Computed values

At the CCSD(T)//ωB97X-D3(BJ) level, gas-phase ligand exchange between MoHCl₃ and AlH₃ to form MoH₂Cl₂ and AlH₂Cl (remark: not checked against measurements) shows a reaction enthalpy ΔHr (298 K) of -18.3 kJ mol⁻¹. According to ωB97M-V//ωB97X-D3(BJ), the gas-phase oxidative addition RuH2(PF3)3 + Si2H6 → RuH2(SiH3)2(PF3)3 (remark: this method missed its lab check on transition metals' reaction enthalpies; an atom bridges the metal and another atom in the product; the path may end in a higher isomer of the product) has a reaction enthalpy ΔHr (298 K) of -155.2 kJ mol⁻¹, a Gibbs free energy of reaction at 100 °C and 1 bar of -85.1 kJ mol⁻¹, a Gibbs free energy of reaction at 200 °C and 1 bar of -65.9 kJ mol⁻¹, a Gibbs free energy of reaction at 300 °C and 1 bar of -46.8 kJ mol⁻¹ and a Gibbs free energy of reaction at 400 °C and 1 bar of -27.7 kJ mol⁻¹. At the PW6B95-D3(BJ)//ωB97X-D3(BJ) level, the gas-phase silylation Pt(CH3)2(CO)2 + Si2H6 → Pt(SiH3)(CH3)(CO)2 + SiH3CH3 (remark: not checked against measurements) shows a reaction enthalpy ΔHr (298 K) of -85.0 kJ mol⁻¹. According to PBE0-D3(BJ)//ωB97X-D3(BJ), the gas-phase reaction Ru(cyclo[CHCHCHCHN])(EtCp) + Si(OH)3(Si(OH)3) → Ru(Si(OH)3)(EtCp) + Si(OH)3(cyclo[NCHCHCHCH]) (second reactant: a molecular model of an oxygen vacancy, which is an Si-Si bond; surface modeled: silica) (remark: not checked against measurements; the new group bends back onto the metal, which a surface may not allow) has a reaction enthalpy ΔHr (298 K) of 142.8 kJ mol⁻¹. At the PBE0-D3(BJ)//ωB97X-D3(BJ) level, the gas-phase protolysis Ti(OH)3Cl + H2O → Ti(OH)4 + HCl (remark: the same calculation in ωB97M-V missed its lab check on transition metals' reaction enthalpies) shows a reaction enthalpy ΔHr (298 K) of 35.2 kJ mol⁻¹. At the PW6B95-D3(BJ)//ωB97X-D3(BJ) level, gas-phase ligand exchange between PtF₆ and Al(CH₃)₂Cl to form PtClF₅ and Al(CH₃)₂F (remark: not checked against measurements; strong spin-orbit coupling is left out) shows a reaction enthalpy ΔHr (298 K) of -108.0 kJ mol⁻¹. According to r2SCAN-D4//ωB97X-D3(BJ), Ru(CO)₄ + GeH₄ → RuH(GeH₃)(CO)₄ (gas phase, oxidative addition) (remark: the same calculation in ωB97M-V missed its lab check on transition metals' reaction enthalpies) has a reaction enthalpy ΔHr (298 K) of -143.9 kJ mol⁻¹. According to r2SCAN-D4//ωB97X-D3(BJ), the gas-phase ligand exchange Ti(CH3)2Cp2 + Si2H6 → TiH(CH3)Cp2 + CH3SiH2SiH3 (remark: not checked against measurements) has a reaction enthalpy ΔHr (298 K) of -27.0 kJ mol⁻¹. According to PW6B95-D3(BJ)//ωB97X-D3(BJ), the homogeneous gas-phase protolytic reaction between TaH₃I₂ and H₂ producing TaH₄I and HI (remark: the same calculation in ωB97M-V missed its lab check on transition metals' reaction enthalpies) has a reaction enthalpy ΔHr (298 K) of 184.4 kJ mol⁻¹. At the PW6B95-D3(BJ)//ωB97X-D3(BJ) level, the gas-phase abstraction Ru(C2H5)Cp(CO)2 + F → Ru(C2H4)Cp(CO)2 + HF (remark: the same calculation in ωB97M-V missed its lab check on transition metals' reaction enthalpies) shows a reaction enthalpy ΔHr (298 K) of -186.6 kJ mol⁻¹. According to r2SCAN-D4//ωB97X-D3(BJ), the gas-phase ligand exchange NbCp(CO)4 + AlCl3 → NbCl(CO)4 + AlCpCl2 (remark: not checked against measurements) has a reaction enthalpy ΔHr (298 K) of 142.1 kJ mol⁻¹. According to ωB97M-V//ωB97X-D3(BJ), the gas-phase protolysis MoCp2Cl2 + N2H4 → Mo(NH2NH)Cp2Cl + HCl (remark: this method missed its lab check on transition metals' reaction enthalpies) has a reaction enthalpy ΔHr (298 K) of 71.5 kJ mol⁻¹, a Gibbs free energy of reaction at 100 °C and 1 bar of 81.9 kJ mol⁻¹, a Gibbs free energy of reaction at 200 °C and 1 bar of 84.3 kJ mol⁻¹, a Gibbs free energy of reaction at 300 °C and 1 bar of 86.5 kJ mol⁻¹ and a Gibbs free energy of reaction at 400 °C and 1 bar of 88.5 kJ mol⁻¹. At the PBE0-D3(BJ)//ωB97X-D3(BJ) level, the gas-phase protolysis NiCp2 + CH3CH2OH → Ni(CH3CH2O)Cp + CpH (remark: the same calculation in ωB97M-V missed its lab check on transition metals' reaction enthalpies) shows a reaction enthalpy ΔHr (298 K) of 91.8 kJ mol⁻¹. According to CCSD(T)//ωB97X-D3(BJ), gas-phase silyl group transfer between WOF₄ and Si₂Cl₆ producing WO(SiCl₃)F₃ and SiCl₃F (remark: not checked against measurements) has a reaction enthalpy ΔHr (298 K) of -16.6 kJ mol⁻¹.